First-principles data

| Formula | Symmetry | Theory | V/N [Å³ per atom] |
|---|---|---|---|
| Ti3S4Te2 | C2/m | r2SCAN+D3(BJ) | 22.9 |
| PdAuSb2 | P-3m1 | LDA+SOC | 21.1 |
| Mg2Sc2Zr | Fmmm | SevenNet-0 (machine-learned potential) | 23.5 |
| Ba3Ta2TiO9 | P-3m1 | r²SCAN | 13.5 |
| AuAlS2 | P2/c | PET-OMAD-S (machine-learned potential) | 18.4 |
| Sr2IrIn2 | C2/m | HSE06 | 29.1 |
| Al2SiS | I-42d | MS2 | 21.6 |
| CsAlH2 | Cmcm | PBEsol | 22.9 |
| Ba4Pd2TeS | Imma | PET-OMAD-S+D3(BJ) (machine-learned potential) | 33.8 |
| TaCu2Al | P4/mmm | PBEsol | 13.6 |
| PdPtSi | P4/nmm | SOGGA | 14.6 |
| Fe2ZrSi2 | I4/mmm | PBEsol | 13.4 |